| Formula | Space group | Case | experimental value | Method | Remark | Result |
|---|---|---|---|---|---|---|
| GeSiO₄ | P2₁/c, No. 14 | - | - | r2SCAN meta-GGA | - | minimum interatomic distance 1.755 Å |
| NaLi₂BiBr₆ | R3, No. 146 | neutral Vac_Br (site 2 of 2), 40-atom cell, from the pure elements | - | LAK | doubtful: it includes the strain energy of another functional's geometry | E_form 2.6 eV |
| cementite (triiron carbide) | - | - | band gap = 0 eV (a metal, no gap) | DFT (PBEsol) | - | calculated E_gap 0.0 eV |
| Ba₂Cd₂Sb₃ | C2/m, No. 12 | In_Cd (site 1 of 2), 1 in 8 | - | HSE06 hybrid DFT | - | calculated largest energy gap near the Fermi level 0.284 eV; calculated ε(lowest unoccupied) − ε(highest occupied) 0.000 eV |
| MgLaNi2Ga2 | P-3m1 | (11-20) surface, 8.4 Å film | - | r2SCAN meta-GGA | - | N(E) within ~0.2 eV of EF 0.706 states/eV per atom |
| Heusler HfPd₂Sn | - | - | - | HSE06 hybrid DFT | - | N(E) within ~0.4 eV of EF 0.287 states/eV per atom |
| Y₆CoI₁₀ | P1̄, No. 2 | neutral Liᵢ, 34-atom cell, from the pure elements | - | DFT (PBEsol) | - | E_form -0.8 eV |
| CsRbNa2Se2 | P4mm | - | - | DD-r²SCANH | - | calculated largest energy gap near the Fermi level 3.990 eV; calculated ε(lowest unoccupied) − ε(highest occupied) 3.990 eV |
| trilithium tantalate | I4̄3m, No. 217 | Mg_Li, 1 in 12 | - | r²SCAN+rVV10 | - | total magnetic moment per cell 1 μ_B; max. atomic spin moment ms 0.315 μ_B |
| Sr₆In₂NF | Fm3̄m, No. 225 | Ga_In, 1 in 8 | - | rev-vdW-DF2 | - | N(E) within ~0.4 eV of EF 0.640 states/eV per atom |
| Ca₃MgPd₈ | Cm, No. 8 | neutral Mg_Pd (site 3 of 4), 36-atom cell, from the pure elements | - | r²SCAN+D3(BJ)-ATM | - | E_form -0.1 eV |
| Hf₃Zr₇Ga₃Sb₃ | P6̄2m, No. 189 | neutral Zr_Hf, 32-atom cell | - | SG4 | - | N(E) within ~0.4 eV of EF 0.619 states/eV per atom |